First-principles data

With HSE06@PBE, we obtain for a neutral oxygen-site vacancy (VO) in rutile GeO2 in #136 (24-atom supercell) a calculated widest gap near the Fermi level of 2.167 eV and a calculated gap between filled and empty levels of 2.167 eV. As measured, undoped GeO2 (rutile, P42/mnm) has a band gap of 4.68 eV.